Simulation summary

HSE06 ΔSCF gives an O atom (bonded to 4 Hf at 2.10 to 2.38 Å; 2.7 Å from the defect's centre; 4.2 Å into the amorphous HfO2 from the SiO2/HfO2 interface nearest the channel's lower face) at an O vacancy (charge 0; 4.8 Å into the amorphous HfO2 from the SiO2/HfO2 interface nearest the channel's upper face) in a stack of HfO2/SiO2 gate stack on Si(110) (remark: atoms' shifts narrowly missed their lab check; one small model of the interface; not converged with the cell's size) a core-level O 1s binding-energy shift (relative to the same atom without the defect) of 0.23 eV.

HSE06 hybrid DFT predicts that an O vacancy near the interface of monoclinic ZrO2(001) on amorphous SiO2 (4.6 Å into the amorphous SiO2 from interface 2, at a site bonded to 2 Si, Fermi level at the VBM of monoclinic ZrO2, against O2 molecules) (remark: one site in one model; not converged with the cell's size; not checked against measurements) has a formation energy (charge +2) of 1.21 eV.